Compound  Space group  Method  Remark  Energy of mixing from Mn3Si and V3Si in the Fm-3m structure [meV/atom]
Mn$_{3}$Si$_{4}$V$_{9}$  Pm$\bar{3}$m  DFT-PBEsol  doubtful: the cell and its end members may not have kept one structure  48.16
Mn$_{2}$SiV  F$\bar{4}$3m  DFT-r2SCAN  doubtful  -18.56